| Formula | System | Method | Theoretical band-gap energy [eV] |
|---|---|---|---|
| huntite-type GdFe$_3$(BO$_3$)$_4$ | r2SCAN+U relaxed structure | DFT-HSE06 | 3.76 |